| crystal | case | theory | remark | result |
|---|---|---|---|---|
| diamond cubic Si | Zn–vacancy pair (Zn_Si–V_Si), minimum-energy configuration at every charge state | DFT-HSE06 | the spin is unsure; it may have changed its form | transition level above the valence band top at a hydrostatic volume change of -1.5% (-1/-2) 0.976 eV; transition level above the valence band top at -1% strain under uniaxial stress along [110] in the most favourable orientation (-1/-2) 0.904 eV |
| vacuum-separated ZrO2 (-111) slab containing 6 cation layers and constructed from the monoclinic structure (space group P21/c) | bare, doped with 1 Si for Zr per 44 Å² cell, dopants in the second cation layer | r2SCAN+rVV10 | this method missed its lab check | segregation energy from the film's middle (negative if favorable) -0.058 eV per Si |
| outward migration of hydrogen at Al(111) | hydrogen coverage 2.0 nm⁻², from the most favorable site 2.15–4.3 Å beneath the surface to the most favorable one at most 2.15 Å beneath it, neglecting quantum tunneling | RPBE + harmonic transition-state theory on rescaled rev-vdW-DF2 geometries and vibrations | - | log10 of the rate constant in s⁻¹ (200 °C) 9.9; log10 of the rate constant in s⁻¹ (300 °C) 10.5; log10 of the rate constant in s⁻¹ (400 °C) 10.9 |
| reduced-density amorphous SiO2 | one Xe atom, single-cell bottleneck in a ring containing 9 silicon and 9 oxygen atoms, center-to-nearest-atom distance 2.69 Å in the pristine glass, closest approach 3.06 Å between Xe and O | transition-state theory on r2SCAN+rVV10 | not checked against measurements; the glass is a bond-switching model; may hold only below about 10^4 Pa; the top is approximate, as no saddle converged; uncertain by an order of magnitude or more; a real film may be far more permeable | log10 of the permeability in mol/(m s Pa) (that cell's, dilute gas, 25 °C) -19.2 |